compound	case	theory	remark	C_Q (e²qQ/h) of ²H [MHz]	EFG tensor asymmetry
amorphous In-Ga oxide (In:Ga = 2:1)	H atom (of a hydroxyl; nearest O at 0.967 and 2.19 Å; its O has In at 2.15 Å (which has 5 O), In at 2.30 Å (7 O), In at 2.56 Å (7 O)) at interstitial H (charge -1; as a hydroxyl; nearest metals In at 2.6 Å, In at 2.6 Å, Ga at 2.8 Å, Ga at 2.9 Å and In at 2.9 Å)	LAK on r2SCAN geometries	such values missed their lab check, which had only other elements; a learned potential made the glass; it may ionize in a larger cell; metals trap two of the electrons, and in HSE06 such forms are almost never as stable as charge +1; includes a lasting rearrangement of the glass	0.294	0.04